Formula; Case; Functional; Remark; Result
Al(CH3CH(CH2)CH3)(N(CH3)2) adsorbed on Al-terminated Al3Ta(110); -; r2SCAN+rVV10//rev-vdW-DF2; the same calculation in rev-vdW-DF2 missed its lab check; formation energy referenced to solid Al and gas-phase CH4, NH3 and H2 2.94 eV
CH3N(CH3)CHC on the Al/Ni-terminated (110) surface of NiAl; -; rev-vdW-DF2; this method missed its lab check; ΔE_f (vs. CH4(g), NH3(g), H2(g)) 4.05 eV
CCHCHC(C)CHC adsorbed on Ru(0001); -; RPBE//rev-vdW-DF2; the same calculation in rev-vdW-DF2 missed its lab check; formation energy w.r.t. CH4(g) + H2(g) 9.08 eV
V_O in amorphous In-Ga-Zn-O (In:Ga:Zn = 4:1:1 at. ratio); mean over 4 sites with 4 In around the O site, Fermi level at the conduction band minimum, against ½O2; HSE06; "a learned potential made the glass; not checked against measurements"; formation energy at charge +2 2.74 eV
RhCl(ads) on O-precovered Rh(111) with an O areal density of 6.0 × 10^14 cm⁻²; periodic surface cell of 1.01 square nanometres; optB88-vdW//rev-vdW-DF2; the same calculation in rev-vdW-DF2 missed its lab check on clean surfaces; "formation energy, ΔE_form, using solid Rh, HCl gas and H2 gas as references 0.25 eV; change in adsorption energy relative to the clean surface (positive = weaker binding) 0.13 eV"
SiHI2 adsorbed on Si-terminated ZrSi2(021) (axes c < a < b); -; optB88-vdW//rev-vdW-DF2; the same calculation in rev-vdW-DF2 missed its lab check; ΔE_f (vs. HI(g), SiH4(g), H2(g)) -2.75 eV
Cu(111) with adsorbed CH2C(O)CO; -; rev-vdW-DF2; this method missed its lab check; ΔE_f (vs. CH4(g), H2O(g), H2(g)) 5.35 eV
CHCHCHC(C)C on the Ni/Si-terminated (111) surface of NiSi; -; RPBE//rev-vdW-DF2; the same calculation in rev-vdW-DF2 missed its lab check; formation energy w.r.t. CH4(g) + H2(g) 10.28 eV
CCCC on the Al/Ir-terminated (110) surface of IrAl; -; r2SCAN+rVV10//rev-vdW-DF2; the same calculation in rev-vdW-DF2 missed its lab check; formation energy w.r.t. CH4(g) + H2(g) 8.22 eV
MoO2(C2H5)I adsorbed on Mo(110); -; rev-vdW-DF2; this method missed its lab check; E_f [Mo(s)/CH4(g)/HI(g)/H2O(g)/H2(g) references] -3.65 eV
O_i in a-In-Ga-Zn-O (In:Ga:Zn = 2:1:2); site with a peroxide configuration at q = 0, O–Zn and O–In bonds of 2.00 and 2.14 Å on one O and 1.93 and 2.27 Å on the other, respectively, E_F at the CBM, referenced to ½O2; HSE06; "a learned potential made the glass; not checked against measurements, and a related check on crystals missed; a single hole may be bound too weakly; one site in one model"; formation energy at charge -1 0.74 eV
Ta(CO) adsorbed on N-terminated ε-TaN(10-11); -; rev-vdW-DF2; this method missed its lab check; formation energy referenced to solid Ta and gas-phase CH4, H2O and H2 1.28 eV
O_i in a-In-Ga-Zn-O (In:Ga:Zn = 5:1:6); at a site where it rests at charge 0 as a peroxide ion, with O bonded to Zn at 1.97 Å, Zn at 1.99 Å, and O bonded to In at 2.15 Å, In at 2.24 Å, Fermi level at the conduction band minimum, against ½O2; DD-PBE0; "a learned potential made the glass; not checked against measurements, and a related check on crystals missed; one site in one model"; "formation energy at charge 0 0.86 eV; formation energy at charge -2 -0.63 eV"
(CH3)3CNH on the N/Ti-terminated (100) surface of TiN; -; rev-vdW-DF2; this method missed its lab check; ΔE_f (vs. CH4(g), NH3(g), H2(g)) 2.02 eV
CH3CH2CHC adsorbate on RuAl(100), Al-terminated; -; optB88-vdW//rev-vdW-DF2; the same calculation in rev-vdW-DF2 missed its lab check; formation energy w.r.t. CH4(g) + H2(g) 4.03 eV
self-trapped holes (a peroxide at charge +2) in amorphous In-Ga-Zn oxide (In:Ga:Zn = 1:3:2); on atoms within a few Å of an O site at the top of the valence band, originally bonded to Ga at 1.84 Å, Ga at 1.86 Å, Zn at 1.97 Å, Fermi level at the conduction band minimum, against the perfect film; DD-PBE0; "a learned potential made the glass; not checked against measurements, and a related check on crystals missed; one site in one model"; formation energy at charge +2 5.07 eV